{"formula": "Ge2 Pd5 Pt1 Si1", "sg": "Pm, #6", "xc": "PBE", "V/N [Å³ per atom]": 15.2}
{"formula": "B1 Ga1 In2 P4", "sg": "Pm, #6", "xc": "PBEsol", "average first-shell bond length around the P site [Å]": 2.311}
{"formula": "Ge1 O4 Si1", "sg": "Cmmm, #65", "case": "+3% (001) biaxial strain", "xc": "SevenNet-l3i5+D3(BJ) (machine-learned potential)", "E_strain [meV/atom]": 19.91, "average in-plane normal stress (+ tensile, − compressive) [GPa]": 11.53}
{"formula": "tetragonal BaO₂", "xc": "GLLB-SC", "remark": "doubtful", "mh* (harmonic average over directions) [m0]": 3.325}
{"formula": "Cs2VF5", "sg": "Cmcm", "xc": "PBE+U", "largest single-site spin moment (m_max) [μB]": 1.890}
{"formula": "Co2 Pd1 Pt1", "sg": "P4mm, #99", "xc": "r²SCAN+rVV10", "net spin moment [Bohr magnetons per atom]": 1.23}
{"formula": "zinc blende GaSb", "sg": "F4̄3m, #216", "case": "+2% [111] uniaxial strain", "xc": "LDA", "E_strain [meV/atom]": 3.280, "uniaxial stress (+ tensile, − compressive) [GPa]": 1.887}
{"formula": "S1 Se1 W1", "case": "two-dimensional crystal, +4% uniaxial strain along the shortest lattice vector", "xc": "PBEsol", "electron affinity (EA) [eV]": 3.86}
{"formula": "B27 TiSi", "case": "+0.8% [001] uniaxial strain", "xc": "PBEsol", "density of states within about 0.2 eV of the Fermi energy [states/eV per atom]": 0.305, "E_strain [meV/atom]": 0.784, "uniaxial stress (+ tensile, − compressive) [GPa]": 2.287}
{"formula": "Se1 Tl1", "sg": "P6₃/mmc, #194", "case": "wurtzite starting geometry", "xc": "PBE", "density of states within about 0.2 eV of the Fermi energy [states/eV per atom]": 0.526, "Fermi-surface average of vF [10⁵ m/s]": 5.391, "energy relative to the I4/mcm phase [meV/atom]": 57.60}
{"formula": "Al1 Bi2 O6 Sc1", "sg": "R3, #146", "xc": "PBE", "calculated minimum direct band gap [eV]": 1.853}
{"formula": "C2 Hf5 N3", "sg": "R3̄m, #166", "case": "-4.5% (0001) biaxial strain", "xc": "PBE", "ε⊥ (normal to the (0001) plane) [%]": 3.085}